DFT results

wurtzite AlN (space group P63mc), Al on N's site, net spin 2 μB at charge 0 and 1 μB at charge -1 by DFT-HSE06 (remark: such barriers missed their lab check, and real ones can be far lower) -> Marcus barrier height for electron trapping at the defect with charge 0 0.30 eV
CdTe (cadmium(II) telluride), Te self-interstitial (Te_i), net spin moment: 1 μB for charge +1, 0 μB for charge 0 by HISS (remark: other motions may carry the capture; such barriers missed their lab check, and real ones can be far lower) -> Marcus barrier height for electron trapping at the defect with charge +1 1.01 eV
monoclinic hafnium(IV) oxide (space group P21/c), pair made of a Ti-on-Hf substitution and Li in an interstitial position (Ti_Hf–Li_i), net spin moment: 0 μB for charge +1, 1 μB for charge 0 by HISS (remark: such barriers missed their lab check, and real ones can be far lower) -> Marcus barrier height for electron trapping at the defect with charge +1 0.72 eV
GaN (gallium mononitride), pair made of a Fe-on-Ga substitution and a N-site vacancy (Fe_Ga–V_N), net spin moment: 4 μB for charge +2, 5 μB for charge +1 by DFT-r2SCAN (remark: from an extrapolated curve; such barriers missed their lab check, and real ones can be far lower) -> Marcus barrier height for electron trapping at the defect with charge +2 0.63 eV, Marcus hole-capture barrier, q = +1 0.13 eV
MgO (magnesium monoxide), Fe-on-Mg substitution (Fe_Mg), net spin moment: 5 μB for charge +1, 4 μB for charge 0 by DFT-r2SCAN (remark: the carrier changes its orbital on the way; such barriers missed their lab check, and real ones can be far lower) -> Marcus barrier height for electron trapping at the defect with charge +1 0.91 eV, classical activation energy for hole capture at charge 0, from the CC diagram 0.47 eV, Marcus hole-capture barrier, q = 0 0.42 eV